DFT results

crystal; case; functional; remark; Arrhenius activation energy referenced to the adsorbed state at 250 °C [eV]; lg(k/s⁻¹) for the reaction starting from the adsorbed state, 250 °C; decadic logarithm of the reverse reaction rate constant, k in s⁻¹, at 250 °C; log10 of the reaction probability at 250 °C
amorphous Al2O3 with 7.2 OH per 100 Å² of surface; "reaction [C6H5S]* + Mo(CO)6 → [C6H5S]Mo(CO)5* + CO at a full inhibitor layer of benzenethiol (bound by PhSH + OH* → C6H5S* + H2O; 2.7 per nm²), less one molecule per cell,, 1.11 nm² cell, gas at 10 Pa"; transition-state theory on HSE06-D3(BJ)//r2SCAN+rVV10; "not checked against measurements; one patch of a glass that a learned potential made; the slab has a lower form; with estimated vibrations"; 1.07; 2.8; 5.8; -8.2